PBEsol gives the (001) surface of YP [Fm-3m] (16.8 Å film) a surface energy γ of 0.85 J m-2.
LDA predicts that the (11-20) ordered Ga0.5Al0.5N surface [P3m1] (t_film = 9.5 Å) (remark: doubtful: it includes the strain energy of another functional's geometry) has a surface energy γ of 2.20 J m-2.
revPBE gives the (110) face-centered cubic palladium surface (t_film = 4.2 Å) (remark: doubtful: it includes the strain energy of another functional's geometry) a surface energy γ of 1.41 J m-2. When Pd (fcc, Fm-3m) is measured, the mean surface energy is 2.1 J/m².
PBE predicts that the (11-20) AlTaTiC surface [P-3m1] (t_film = 4.6 Å) has a surface energy γ of 2.58 J m-2.
PBE predicts that the (100) surface of NaTaO3 [Cmcm] (7.2 Å film) has a surface energy γ of 0.24 J m-2.
SevenNet-l3i5 (machine-learned potential) gives the (001) Th2S3-type titanium sesquioxide surface [Pnma] (t_film = 4.1 Å) a surface energy γ of 1.38 J m-2.
PBEsol gives the (010) Zr2HfN3 surface [Immm] (t_film = 6.8 Å) a surface energy γ of 1.64 J m-2.
PET-OMAD-S (machine-learned potential) gives the (111) face-centered cubic ruthenium metal surface (t_film = 13.0 Å) a surface energy γ of 2.47 J m-2.
RPBE predicts that the (010) ordered In0.5Ga0.5N surface [Cm] (t_film = 8.4 Å) (remark: doubtful: it includes the strain energy of another functional's geometry) has a surface energy γ of 1.36 J m-2.
revPBE+D3(BJ) predicts that the (100) ordered LaGa0.5Al0.5O3 surface [I4/m] (t_film = 5.4 Å) (remark: doubtful: it includes the strain energy of another functional's geometry) has a surface energy γ of 1.53 J m-2.
PET-OMAD-S (machine-learned potential) predicts that the (010) PtIrSi2 surface [P21/m] (t_film = 7.1 Å) has a surface energy γ of 2.04 J m-2.
MACE-MPA-0 (machine-learned potential) predicts that the (010) Pd5PtSi3 surface [Amm2] (t_film = 5.6 Å) has a surface energy γ of 1.41 J m-2.
PBEsol gives the (110) surface of NiCuSe2S2 [P2/m] (8.7 Å film) a surface energy γ of 0.30 J m-2.
PBE gives the (0001) Zr3N2 surface [R-3c] (t_film = 7.9 Å) a surface energy γ of 2.33 J m-2.
PBEsol gives the (001) rutile molybdenum(IV) oxide surface (t_film = 7.9 Å) (remark: doubtful: the cells may differ in a second way, such as a distortion that only some of them made, so their differences needn't come from the stated change) a surface energy γ of 1.27 J m-2.
PBE predicts that the (11-20) NiRu surface [R-3m] (t_film = 9.2 Å) has a surface energy γ of 2.52 J m-2.